Simulation summary

- InGaZnO4 quenched into the amorphous state at 3 K ps⁻¹, O atom (bonded to 3 In; 2.77 Å from the defect) at an O vacancy holding one H (charge -1; as H on metal; the missing O was bonded to 2 In and 1 Ga; nearest metals Ga at 1.7 Å, In at 1.8 Å, In at 2.2 Å, Ga at 3.3 Å and Zn at 3.5 Å): LAK on r2SCAN geometries (remark: such values missed their lab check; a learned potential made the glass; it may ionize in a larger cell; metals trap two of the electrons, and in HSE06 such forms are almost never as stable as charge +1) quadrupole coupling C_Q of ¹⁷O 4.30 MHz